First-principles data

Compound	Theory	Remark	Minimum energy thermochemically required for the reaction at 0 K [eV]
I⁺ fragment ion production via e⁻ + SnI₂ → SnI + I⁺ + 2e⁻ in the gas phase	B2GP-PLYP-D3(BJ)//ωB97X-D3(BJ)	not checked against measurements	12.97
gas-phase dissociative electron attachment e⁻ + PtMe3 → PtMe2⁻ + CH3	PBE0-D3(BJ)//ωB97X-D3(BJ)	not checked against measurements	0.45